Computed values

orthorhombic Sn2Cu3Ag3 (Pmm2), under biaxial strain of -2% in the (001) plane
functional: PBEsol
remark: doubtful
energy relative to the unstrained cell: 4.801 meV/atom

alpha-bismuth triborate (C2), uniaxial strain ∥ [001]: -0.8%
functional: PBEsol
energy relative to the unstrained cell: 0.442 meV/atom
uniaxial stress, positive in tension: -0.969 GPa

hexagonal molybdenum ditelluride, +1.5% [11-20] uniaxial strain, lateral dimensions fixed
functional: r2SCAN+rVV10
energy relative to the unstrained cell: 2.057 meV/atom
uniaxial stress, positive in tension: 1.805 GPa

rhombohedral GaInSeTe (R3m), under biaxial strain of -1% in the (0001) plane
functional: PBE+D3(BJ)
energy relative to the unstrained cell: 1.419 meV/atom
mean in-plane stress, positive in tension: -0.733 GPa